First-principles data

InAgPd2Sc4 in R-3m, neutral V_{Pd} center, 32-atom cell by DFT (PBEsol) -> electronic density of states near the Fermi level (within about 0.4 eV) 0.872 states/eV per atom
Ti3C2Si in P63/mmc, Hf_{Ti} center (3-fold site), 1 in 24 by HSEsol -> electronic density of states near the Fermi level (within about 0.4 eV) 0.253 states/eV per atom
Pd4Sr3Sb4 in Immm, neutral V_{Sr} center (12-fold site), 33-atom cell by r2SCAN meta-GGA -> electronic density of states near the Fermi level (within about 0.4 eV) 0.484 states/eV per atom
GaAg2Ba4 in R-3m, neutral V_{Ga} center, 28-atom cell by r2SCAN meta-GGA -> electronic density of states near the Fermi level (within about 0.4 eV) 0.768 states/eV per atom
Pt3B in P2221, neutral H_{i} center, 32-atom cell by v2-sregTM -> electronic density of states near the Fermi level (within about 0.4 eV) 0.425 states/eV per atom
NiAgTe2 in R-3m by DFT (PBEsol) -> electronic density of states near the Fermi level (within about 0.4 eV) 0.540 states/eV per atom
HfSc2N2 in R-3m, neutral V_{N} center, 35-atom cell by r²SCAN+SOC -> electronic density of states near the Fermi level (within about 0.4 eV) 0.582 states/eV per atom
AlCuPdRh in F-43m, neutral Pd_{Cu} center, 32-atom cell by HSE06 hybrid DFT -> electronic density of states near the Fermi level (within about 0.4 eV) 0.254 states/eV per atom
Ni15FeMn4 in P4/mmm, Al_{Ni} center (site 1 of 6), 3.33% Al by r2SCAN meta-GGA -> electronic density of states near the Fermi level (within about 0.4 eV) 0.561 states/eV per atom, spin polarization around the Fermi energy -32.66 %, net magnetic moment of the simulation cell (spin only) 54.24 μ_B, largest single-site spin moment (m_max) 3.655 μ_B
SnZr4C2Sb in P-6m2, neutral V_{Zr} center (site 1 of 2), 32-atom cell by vdW-DF2 -> electronic density of states near the Fermi level (within about 0.4 eV) 0.411 states/eV per atom
AuYSi in P-6m2, neutral V_{Au} center, 36-atom cell by HSE06 hybrid DFT -> electronic density of states near the Fermi level (within about 0.4 eV) 0.456 states/eV per atom
Zn2Cu2Ca in I4/mmm by BEEF-vdW -> electronic density of states near the Fermi level (within about 0.4 eV) 0.440 states/eV per atom
ZnAgPd3 in C2/m by r2SCAN meta-GGA -> electronic density of states near the Fermi level (within about 0.4 eV) 0.386 states/eV per atom
Rh2PdSe4 in Fd-3m by DFT-LDA -> electronic density of states near the Fermi level (within about 0.4 eV) 0.538 states/eV per atom
ZnNiPt2Sc4 in R-3m by r²SCAN+SOC -> electronic density of states near the Fermi level (within about 0.4 eV) 0.610 states/eV per atom
GaZn3Au4Sr2 in P-4m2, neutral Zn_{Au} center (site 1 of 3), 30-atom cell by r2SCAN meta-GGA -> electronic density of states near the Fermi level (within about 0.4 eV) 0.404 states/eV per atom
W4Ta3 in I4/mmm by OFR2 -> electronic density of states near the Fermi level (within about 0.4 eV) 0.616 states/eV per atom
Ta4W2Mo3 in P-3m1 by HSE06 hybrid DFT -> electronic density of states near the Fermi level (within about 0.4 eV) 0.524 states/eV per atom
Bi2ZnZr3Hf3 in P31m, P_{Bi} center, 1 in 12 by BEEF-vdW -> electronic density of states near the Fermi level (within about 0.4 eV) 0.640 states/eV per atom
PdIrLa2 in P4/mmm, Co_{Ir} center, 1 in 8 by r2SCAN meta-GGA -> electronic density of states near the Fermi level (within about 0.4 eV) 0.586 states/eV per atom
Sn3Te2S2 in P-1, Bi_{Te} center, 1 in 10 by DFT (PBEsol) -> electronic density of states near the Fermi level (within about 0.4 eV) 0.360 states/eV per atom
Sn6Ta6La in P6/mmm by vdW-DF3-opt1 -> electronic density of states near the Fermi level (within about 0.4 eV) 0.395 states/eV per atom
Pd6ZrSi4 in P-6m2 by r2SCAN meta-GGA -> electronic density of states near the Fermi level (within about 0.4 eV) 0.379 states/eV per atom
TaCr3Cu2S8 in P2/m by DFT (PBEsol) (remark: not the ground state) -> electronic density of states near the Fermi level (within about 0.4 eV) 0.335 states/eV per atom, spin polarization around the Fermi energy 31.20 %, largest single-site spin moment (m_max) 2.598 μ_B